Calculated properties

Ba₂ZnSnTe₅ (Cmc2₁) / r2SCAN+rVV10 / Ba 5p orbital occupancy per atom 6.0 / barycentre of the filled part of the Ba 5p band referenced to the Fermi energy -13.14 eV / Zn 3d orbital occupancy per atom 10 / barycentre of the filled part of the Zn 3d band referenced to the Fermi energy -7.04 eV / Sn 5s orbital occupancy per atom 1.6 / barycentre of the filled part of the Sn 5s band referenced to the Fermi energy -7.03 eV
RhCu (Pmmn) / r²SCAN / Rh 4d orbital occupancy per atom 8.3 / barycentre of the filled part of the Rh 4d band referenced to the Fermi energy -2.82 eV / Cu 3d orbital occupancy per atom 9.7 / barycentre of the filled part of the Cu 3d band referenced to the Fermi energy -2.63 eV
HfTa2Rh5 (Pbam) / r²SCAN / Hf 5d orbital occupancy per atom 2.9 / barycentre of the filled part of the Hf 5d band referenced to the Fermi energy -3.32 eV / Ta 5d orbital occupancy per atom 3.7 / barycentre of the filled part of the Ta 5d band referenced to the Fermi energy -3.56 eV / Rh 4d orbital occupancy per atom 8.2 / barycentre of the filled part of the Rh 4d band referenced to the Fermi energy -3.35 eV
Sc3PoI7 (P3m1) / r2SCAN+rVV10 / Sc 3d orbital occupancy per atom 1.6 / Po 6p orbital occupancy per atom 4.5 / occupied Po 6p band center relative to the valence band maximum -0.99 eV / I 5p orbital occupancy per atom 5.3 / occupied I 5p band center relative to the valence band maximum -2.11 eV
Bi₄Ir₂O₁₁ (P1̄) / r²SCAN / Bi 6s orbital occupancy per atom 1.8 / occupied Bi 6s band center relative to the valence band maximum -9.36 eV / Bi 6p orbital occupancy per atom 1.3 / occupied Bi 6p band center relative to the valence band maximum -4.81 eV / Ir 5d orbital occupancy per atom 6.4 / occupied Ir 5d band center relative to the valence band maximum -4.53 eV
LaIrGa (P6̄2m) / r²SCAN / Ga 4s orbital occupancy per atom 1.2 / barycentre of the filled part of the Ga 4s band referenced to the Fermi energy -6.38 eV / Ga 4p orbital occupancy per atom 2.0 / barycentre of the filled part of the Ga 4p band referenced to the Fermi energy -2.96 eV
W5As4 (I4/m) / r²SCAN / W 5d orbital occupancy per atom 5.1 / barycentre of the filled part of the W 5d band referenced to the Fermi energy -3.46 eV / As 4s orbital occupancy per atom 1.6 / barycentre of the filled part of the As 4s band referenced to the Fermi energy -12.37 eV / As 4p orbital occupancy per atom 3.4 / barycentre of the filled part of the As 4p band referenced to the Fermi energy -4.87 eV
La₄AgTe₃ (P2/c) / r2SCAN+rVV10 / Ag 4d orbital occupancy per atom 9.7 / barycentre of the filled part of the Ag 4d band referenced to the Fermi energy -5.20 eV / La 5d orbital occupancy per atom 2.2 / barycentre of the filled part of the La 5d band referenced to the Fermi energy -2.41 eV / La 4f orbital occupancy per atom 0.1 / barycentre of the filled part of the La 4f band referenced to the Fermi energy -2.24 eV